Calculated properties

Calculations on ordered Ti2Mo0.5W0.5P2 (P4/m, no. 83) with WC yield a density of states within about 0.4 eV of the Fermi energy of 0.605 states/eV per atom.
With rVV10, we obtain for a sheet of ordered PtS1.25Te0.75 (Pm, no. 6) (layer number N = 1) (remark: doubtful) an IP of 5.1 eV.